We ran DFT-r2SCAN on AlZnAsS (No. 160) (+3% biaxial (101̄0) strain at constant perpendicular cell length) and found that its mean nearest-neighbor separation is 2.397 angstrom, its shortest center-to-vertex distance in the Al coordination polyhedron is 2.352 angstrom and its maximum distance from Al to its first-shell neighbors is 2.461 angstrom.
We ran DFT-r2SCAN on VCuO₃ (No. 63) and found that its lowest zone-centre optic mode frequency (negative when imaginary) is -101.3 1/cm.